180° domain wall of (010) orientation in ZrO$_2$ in its polar orthorhombic Pca2_1 structure, with the tetragonal pattern reversed and the polar layers in register, which is locally Pbca, strained across the polar axis by 0% along a and -1.5% along b | DFT-PBEsol (remark: not checked against measurements; a lower form on the path isn't counted) | E$_{DW}$: -33.8 mJ/m²
(21$\bar{3}$0)-plane 180° domain wall of wz-AlN, an IDB* with a kink every 2½ cells, whose step moves those kinks, at +3% biaxial strain across the polar axis | LDA on r2SCAN+rVV10 geometries (remark: not checked against measurements) | E$_{DW}$: 254.9 mJ/m² | ΔE‡ for a one-step displacement of the whole domain wall, per wall area: 134.9 mJ/m²
the 180° domain wall on (100) in polar orthorhombic (Pca21) Hf0.5Zr0.5O2, with the tetragonal pattern kept and the polar layers shifted by half a cell, cations ordered in planes that alternate along c | LDA on r2SCAN+rVV10 geometries (remark: not checked against measurements) | E$_{DW}$: 476.7 mJ/m² | coherent domain-wall motion barrier per step, with O kept in its cation tetrahedron: 15.1 mJ/m²
(31$\bar{4}$0)-plane 180° domain wall of wz-ZnO, an IDB* with a kink every 3½ cells, whose step moves those kinks, at -1% biaxial strain across the polar axis | r2SCAN+rVV10 (remark: not checked against measurements) | E$_{DW}$: 219.2 mJ/m² | ΔE‡ for a one-step displacement of the whole domain wall, per wall area: 75.2 mJ/m² | electric field that suppresses the barrier to collective motion of the entire domain wall at 0 K: 19 MV/cm | polarization jump across the domain wall: 179.4 μC/cm²
180° domain wall of (010) orientation in HfO$_2$ in its polar orthorhombic Pca2_1 structure, with the tetragonal pattern kept and the polar layers in register, at -2% biaxial strain across the polar axis | DFT-r2SCAN (remark: not checked against measurements) | E$_{DW}$: 477.9 mJ/m² | coherent domain-wall motion barrier per step, with O kept in its cation tetrahedron: 58.3 mJ/m² | polarization step across the wall, oxygen staying in its cation tetrahedron: 117.5 μC/cm²
(31$\bar{4}$0)-plane 180° domain wall of wz-InN, an IDB* with a kink every 3½ cells, whose step moves those kinks, at -2% biaxial strain across the polar axis | LDA on r2SCAN+rVV10 geometries (remark: not checked against measurements; one structure has almost no gap) | E$_{DW}$: 282.9 mJ/m² | ΔE‡ for a one-step displacement of the whole domain wall, per wall area: 132.0 mJ/m²